DFT results

PbPa2O6 in P-3m1; r2SCAN (remark: without LO-TO splitting); highest optical phonon frequency at Γ: 685 1/cm
SbAsTe3 in C2/m, monoclinic; r²SCAN+rVV10 (remark: without LO-TO splitting); highest optical phonon frequency at Γ: 193 1/cm
NbPtGa in F-43m, cubic; r2SCAN (remark: without LO-TO splitting); highest optical phonon frequency at Γ: 213 1/cm
LaSeF in P6_3/mmc, hexagonal; r2SCAN (remark: without LO-TO splitting); highest optical phonon frequency at Γ: 300 1/cm
CaGa2O(BO3)2 in R32, rhombohedral; r2SCAN (remark: has imaginary modes; without LO-TO splitting); highest optical phonon frequency at Γ: 1270 1/cm
SrMgP3O2N5 in P2_1/c, monoclinic; r2SCAN (remark: without LO-TO splitting); highest optical phonon frequency at Γ: 1198 1/cm
KNO2 in Cm; r2SCAN (remark: without LO-TO splitting); highest optical phonon frequency at Γ: 1355 1/cm
LiYMo3O8 in P3m1, trigonal; r²SCAN+U (remark: without LO-TO splitting); highest optical phonon frequency at Γ: 783 1/cm